Calculated properties

Within r2SCAN meta-GGA, corundum-type titanium(III) oxide (R3̄c) (+3% [11̄00] uniaxial strain, lateral dimensions fixed) is found to have an electronic DOS in a window of about ±0.2 eV centered on the Fermi energy of 0.392 states/eV per atom, a strain energy of 9.234 meV atom⁻¹ and an axial stress under uniaxial loading (tensile positive) of 9.895 GPa.
Within optB88-vdW, In₂Al₂NAs₃ (Amm2) ([100], [001] shear strain component = +6.75%) (remark: doubtful: the average over energy may be far from the value at the Fermi level itself, and can even change the other way) is found to have an electronic DOS in a window of about ±0.2 eV centered on the Fermi energy of 0.137 states/eV per atom.